DFT results

Formula  Symmetry  Case  Theory  Remark  Formation energy [eV]
Hf3PdNiAuAl3  P3  neutral point defect Hf_Al, pure-element reservoirs, 27-atom supercell  DFT (r2SCAN)  -  1.58
BaPtAl6  P4/mmm  neutral Al vacancy (9-fold site), 32-atom cell, from the pure elements  DFT (r2SCAN)  -  2.14
Ga3Al4P2As5  I-4m2  neutral point defect V_Ga (next to 2 As and 2 P), pure-element reservoirs, 28-atom supercell  PET-OMAD-S+D3(BJ) (machine-learned potential)  -  3.88
Sc4Ga2CN  P-3m1  neutral point defect N_Sc (next to 3 C), pure-element reservoirs, 32-atom supercell  DFT (r2SCAN)  -  6.13
RuFe2Al3 intermetallic  P4/mmm  neutral point defect Fe_Ru, pure-element reservoirs, 24-atom supercell  AM05  doubtful: it includes the strain energy of another functional's geometry  0.86
La2AuGa7 intermetallic  P-4m2  neutral point defect He_i, pure-element reservoirs, 30-atom supercell  PET-OMAD-S (machine-learned potential)  -  1.46
NaBiF6 (sodium bismuth fluoride)  R-3  neutral point defect V_F, pure-element reservoirs, 32-atom supercell  DFT (LDA)  doubtful: it includes the strain energy of another functional's geometry  2.34
Ba7Bi3O2 (barium bismuth oxide)  I4/mmm  neutral point defect V_O, pure-element reservoirs, 24-atom supercell  DFT-PBEsol  -  6.32